Simulation summary

formula, case, method, ground-state spin multiplicity
gaseous PbH⁻, anion of: lead monohydride, ωB97M-V//ωB97X-D3(BJ), 3
gaseous Al(tBu)2⁺, cation of: bis(tert-butyl)aluminium, ωB97M-V//ωB97X-D3(BJ), 1